Calculations on CaF2(111)/RbF(100) with r²SCAN+rVV10 yield a work of separation per unit area of 0.262 J m-2, a shortest interatomic distance across the interface of 2.33 Å and an interface dipole Δ of 1.89 eV.
With r²SCAN+rVV10, we obtain for Al(111)/SrIn2P2(0001) (remark: this method failed a lab check: work of separation) a work of separation per unit area of 1.49 J m-2.
With r²SCAN+rVV10, we obtain for Y2O3(110)/PbS(110) a work of separation per unit area of 0.812 J m-2, a shortest interatomic distance across the interface of 2.25 Å and an interface dipole Δ of -1.03 eV.
With r²SCAN+rVV10, we obtain for R-3m Ba2NF(10-14) on F-43m BAs(110) a work of separation per unit area of 0.596 J m-2, a shortest interatomic distance across the interface of 3.32 Å and an interface dipole Δ of -2.26 eV.